Computed values

Compound; System; Method; Remark; Absolute IR intensity A per cell (E-field perpendicular to the surface) [km/mol]
fluorinated rutile TiO2(110), with 5.2 terminal F and 5.2 bridging F per nm²; band of the Ti-F stretch of F bonded to Ti (one mode per cell), 1.1 nm² cell; rev-vdW-DF2; "not checked against measurements; one of several forms of this termination"; 330